DFT results

According to r²SCAN+rVV10, MoS (P63/m, hexagonal) has an average volume per atom of 20.4 Å3/atom.

According to r²SCAN+rVV10, NbCuSiSb (P1, triclinic) has an average volume per atom of 18.4 Å3/atom.

According to r²SCAN, Ca2Ni2O5 (Pbam, orthorhombic) has an average volume per atom of 11.0 Å3/atom.

At the r²SCAN level, SrRu2SiBi2 (P4mm, tetragonal) shows an average volume per atom of 25.1 Å3/atom.

At the r²SCAN level, LaMg2GaO5 (Pmc21, orthorhombic) shows an average volume per atom of 11.0 Å3/atom.

According to r²SCAN, Cd3Cr9S16 (P63mc, hexagonal) has an average volume per atom of 19.0 Å3/atom.

At the r²SCAN+rVV10 level, Ti2CO2 (P21/m, monoclinic) shows an average volume per atom of 10.5 Å3/atom.

At the r²SCAN+rVV10 level, BiTa2S7 (P21/m, monoclinic) shows an average volume per atom of 22.2 Å3/atom.

According to r²SCAN+rVV10, LaVP2 (Pnma, orthorhombic) has an average volume per atom of 20.2 Å3/atom.

According to r²SCAN, SrW2O7 (P-1, triclinic) (non-spin-polarized) has an average volume per atom of 14.1 Å3/atom.

At the r²SCAN+rVV10 level, Tl2Sb4Te (R-3m) shows an average volume per atom of 32.2 Å3/atom.

According to r²SCAN, ScAg2Sn (P4/nmm) has an average volume per atom of 20.5 Å3/atom.